barium cadmium hydride Ba2CdH6 in I4/mmm, substitutional In impurity at the Cd site, substitution level 1/5
functional: HSE06
theoretical widest gap near the Fermi level: 1.956 eV
theoretical gap between filled and empty levels: 0.000 eV

strontium platinum copper germanide Sr2PtCu3Ge4 in C222, substitutional Bi impurity at the Ge site (site 3 of 3), substitution level 1/12
functional: r2SCAN+SOC
remark: doubtful: it includes the strain energy of another functional's geometry
substitution energy: 0.3 eV

calcium titanium nitride CaTiN2 in Pmmn, (100)-oriented surface, 7.2 Å thick film
functional: HSE06
ionization potential: 4.1 eV

lanthanum cobalt silicide La2CoSi in R3m, (11-20)-oriented surface, 6.1 Å thick film
functional: r2SCAN
density of states within about 0.2 eV of the Fermi level: 0.946 states/eV per atom

Rh2CoSn intermetallic in I4/mmm, (100)-oriented surface, 6.0 Å thick film
functional: MS1
net moment: 0.6 μB per atom

TlNaSbCl6 in P312, neutral native Tl interstitial, relative to the pure elements, supercell of 27 atoms
functional: SevenNet-l3i5 (machine-learned potential)
defect formation energy: -1.9 eV

Pd3Al intermetallic in I4/mcm, neutral C interstitial, 32-atom supercell
functional: HSE06
density of states within about 0.4 eV of the Fermi level: 0.261 states/eV per atom

magnesium nickel germanide MgNi6Ge6 in P6/mmm
functional: PBEsol
energy of formation: -0.3 eV per atom

tantalum niobium carbide Ta4NbC4 in I4/m, (001)-oriented surface, 6.7 Å thick film
functional: HSE06
work function: 3.4 eV

strontium aluminum germanide SrAl2Ge2 in Fmmm
functional: SOGGA11
theoretical band gap: 0.0 eV

Ge4S2SeTe in Cc, Bi substituting for Te, 1 in 4
functional: LDA
remark: doubtful: it includes the strain energy of another functional's geometry
substitution energy: 1.0 eV

BaSiF6 in R-3m, (11-20) surface, 14.4 Å film
functional: HSE06
theoretical band gap: 9.3 eV